Crystal; Space group; Case; Functional; Remark; E_form [eV]
In4AsPO10; P1; neutral O vacancy (site 6 of 10), 32-atom cell, from the pure elements; MACE-MPA-0 (machine-learned potential); -; 4.49
zinc metasilicate (ZnSiO3); #12; neutral vacant Si site, 30-site supercell, all Δμ = 0 relative to the elemental phases; DFT-PBEsol; doubtful: it includes the strain energy of another functional's geometry; 13.54